YPdP (F-43m) by r2SCAN meta-GGA → electron effective mass 0.52 m0
CdLuAsS (R3m) by DFT (PBEsol) → electron effective mass 0.19 m0
Zn3PCl2I (Pm, no. 6) by r2SCAN meta-GGA → electron effective mass 0.27 m0
Mg2AlNO2 (Cmc21, no. 36) by MS1 → electron effective mass 0.32 m0